Simulation summary

Formula; Symmetry; Case; Functional; Remark; Result
tetragonal CuGa₂MnRh₂Ti₂; P4̄m2; point defect Rh(Cu)⁰, 32-site supercell; r²SCAN; -; "average outward breathing displacement of the defect's nearest neighbours 0.005 angstrom; largest displacement magnitude among host-lattice atoms 0.030 angstrom"
tetragonal PdPtSi; P4/nmm; point defect V(Pd)⁰, 24-site supercell; r²SCAN; doubtful: the result may have an error that comes from the set-up or the analysis; average outward breathing displacement of the defect's nearest neighbours -0.138 angstrom
triclinic Cd₅Pb₂Te₇; P1; point defect V(Cd)⁰ (site 1 of 5), 28-site supercell; GGA-PBEsol; -; "average outward breathing displacement of the defect's nearest neighbours -0.323 angstrom; largest displacement magnitude among host-lattice atoms 0.816 angstrom"
triclinic cadmium monosulfide; P1; point defect V(S)⁰ (site 2 of 6), 36-site supercell; GGA-PBEsol; -; "average outward breathing displacement of the defect's nearest neighbours -0.410 angstrom; largest displacement magnitude among host-lattice atoms 0.659 angstrom"
PdSe6Br2; P-1; neutral Se vacancy (site 3 of 3), 27-atom cell; r²SCAN+D3(BJ); -; "average outward breathing displacement of the defect's nearest neighbours -0.518 angstrom; largest displacement magnitude among host-lattice atoms 1.184 angstrom"
tetragonal HfN₂Ti; I4₁/amd; point defect V(N)⁰, 32-site supercell; r²SCAN; -; "average outward breathing displacement of the defect's nearest neighbours 0.029 angstrom; largest displacement magnitude among host-lattice atoms 0.067 angstrom"
orthorhombic Ag₁₄AuZn; Amm2; point defect Au(Ag)⁰ (site 6 of 7), 32-site supercell; r²SCAN; -; "average outward breathing displacement of the defect's nearest neighbours -0.002 angstrom; largest displacement magnitude among host-lattice atoms 0.053 angstrom"
tetragonal CuIn₇La₂; P4mm; point defect V(In)⁰ (site 2 of 5), 30-site supercell; r²SCAN; -; "average outward breathing displacement of the defect's nearest neighbours -0.567 angstrom; largest displacement magnitude among host-lattice atoms 2.097 angstrom"
trigonal C₂Sc₃; P3̄m1; point defect V(C)⁰, 35-site supercell; r²SCAN; -; "average outward breathing displacement of the defect's nearest neighbours 0.127 angstrom; largest displacement magnitude among host-lattice atoms 0.144 angstrom"
triclinic AsGe₂La₆Te₃; P1̄; point defect V(Te)⁰ (site 2 of 2), 36-site supercell; r²SCAN; -; "average outward breathing displacement of the defect's nearest neighbours 0.023 angstrom; largest displacement magnitude among host-lattice atoms 0.042 angstrom"
hexagonal Al₂Hf₆Ru; P6̄2m; point defect Ru(Al)⁰, 27-site supercell; r²SCAN; -; "average outward breathing displacement of the defect's nearest neighbours -0.033 angstrom; largest displacement magnitude among host-lattice atoms 0.159 angstrom"
TiWMoAl9; Fmm2; neutral Al vacancy (next to 8 Al, 2 Mo and 2 W), 36-atom cell; r²SCAN; -; "average outward breathing displacement of the defect's nearest neighbours -0.049 angstrom; largest displacement magnitude among host-lattice atoms 0.188 angstrom"
trigonal Cd₂Hg₃S₆Zn; P3m1; point defect V(Hg)⁰ (site 2 of 3), 48-site supercell; r²SCAN; -; "average outward breathing displacement of the defect's nearest neighbours -0.175 angstrom; largest displacement magnitude among host-lattice atoms 0.190 angstrom"
monoclinic Cd₂MgS₂Se; Cm; point defect V(S)⁰ (site 3 of 4), 36-site supercell; HSE; -; "average outward breathing displacement of the defect's nearest neighbours -0.065 angstrom; largest displacement magnitude among host-lattice atoms 1.166 angstrom"
orthorhombic GePd₃Y₄; Pmm2; point defect V(Y)⁰ (next to 4 Ge and 3 Pd), 32-site supercell; r²SCAN; -; "average outward breathing displacement of the defect's nearest neighbours 0.010 angstrom; largest displacement magnitude among host-lattice atoms 0.174 angstrom"
monoclinic Ca₂Pd₃Sb₂; C2/m; point defect V(Sb)⁰, 28-site supercell; r²SCAN; -; "average outward breathing displacement of the defect's nearest neighbours -0.052 angstrom; largest displacement magnitude among host-lattice atoms 0.364 angstrom"